Calculated properties

r2SCAN+rVV10 gives the (100) surface plane of rubidium gadolinium bromide (Rb3GdBr6) in C2, monoclinic (remark: perhaps lowered by a distortion) a surface energy of 0.21 J/m².

r2SCAN predicts that the (01-15) surface plane of potassium palladium germanide (K6PdGe2) in R-3m, rhombohedral has a surface energy of 0.22 J/m².